Calculated properties

Q: What does HSE06+BSE give for trigonal MgCa2F6 in P-31m, No. 162 (uniaxially strained by +3% along [0001], zero transverse strain)?
A: The binding energy of the lowest direct exciton is 1.562 eV, the energy of the lowest bright exciton is 7.421 eV and the refractive index at 589 nm with excitons is 1.505.